Computed values

We ran r²SCAN+rVV10 on the band of the Hf-O stretch of OH bonded to Hf (mixed with the bend of OH bonded to Hf; the 2nd highest in wavenumber of 3 such; one mode per cell) at the reacting site before the step Hf-O-H* + SiH(NMe2)3 → Hf-O-SiH(NMe2)2* + HNMe2 (earlier: HfCl4 binds at O-H and loses Cl as HCl, then H2O replaces the grafted group's Cl with OH, releasing HCl (three times)) on α-cristobalite SiO2(101) with 4.9 single silanols per nm² (1.6 nm² cell) and found that its mean bond distance of the stretching bonds is 1.987 Å and its bond-projected interatomic force constant in Cartesian coordinates is 17.2 eV/Å².